DFT results

| crystal | symmetry | case | theory | remark | result |
|---|---|---|---|---|---|
| CaLa2Ag6(10-10) slab | P6/mmm, #191 | 14.3 Å thin film | DFT (r2SCAN) | - | average nearest-neighbor distance ⟨d_NN⟩ 2.922 Å; geometric slab thickness excluding atomic radii 12.03 Å; shortest interatomic distance 2.742 Å |
| Cu2ZnSiSe2Te2 | Fmm2 | neutral Zn vacancy, 32-atom cell | hybrid DFT (HSE06) | - | calculated largest gap near E_F 0.809 eV; calculated E_LUMO − E_HOMO 0.000 eV |
| Pt2NiCu9 | Cmmm, #65 | neutral nickel-on-copper antisite defect (site 2 of 4), 24-atom supercell | rMS-RPBEl | - | density of electronic states g(E) within roughly 0.4 eV on either side of the Fermi level 0.708 states/eV per atom |
| Mg2Pb4S3Se3 | P1, #1 | substitutional arsenic on the sulfur site (site 2 of 3), 1-in-6 replacement | GAM | doubtful: it includes the strain energy of another functional's geometry | substitution energy E_sub 1.93 eV |
| ZnGa4GeN6 | Cm | Si substituting for Ga (site 1 of 2), 1 in 12 | DFT (PBEsol) | - | substitution energy E_sub 0.25 eV |
| iron monoaluminide | Pm-3m, #221 | substitutional platinum on the iron site, with 25% platinum | DFT (r2SCAN) | doubtful: the cells may be in different spin or electronic states, so their differences needn't come from the stated change | density of electronic states g(E) within roughly 0.4 eV on either side of the Fermi level 0.662 states/eV per atom; degree of spin polarisation around E_F -50.72 %; total spin magnetic moment of the cell 6.019 μB; maximum local spin moment 2.252 μB |
| NiCu4Al2 | R3m | (11-20) surface, 4.0 Å film | r2SCAN+rVV10 | - | calculated E_g 0.00 eV |
| Pd2Au2Ag3 | C2/m, #12 | - | HISS | - | calculated E_g 0.00 eV |